First-principles data

rev-vdW-DF2//r2SCAN+rVV10 predicts that AsH3 adsorbed on bare rutile SnO2(110) (coverage 0.78 per nm², reacted: split into AsH2 (on O) and H (on O), 1 As-H bond opened) (remark: not checked against measurements; electrons probably enter the slab's conduction band, so it's sensitive to the cell and method; depends on the slab's thickness; other products may be lower) has an adsorption energy of the reacted state relative to the gas-phase molecule (negative if exothermic) of -2.25 eV.